Simulation summary

When InGaAl2B2As6 [No. 6] is calculated with GGA-PBEsol, the ΔH_mix relative to InAlBAs3 (Pm) and GaAlBAs3 (Pm) is 2.062 meV atom⁻¹.